When Nb2SSeTe2 in P3m1 is calculated with TASK, the calculated energy band gap is 0.00 eV.
We ran r²SCAN on InGaAlP₃ in P3m1 and found that its min. optical phonon freq. at Γ (imag. as negative) is 62.98 cm-1.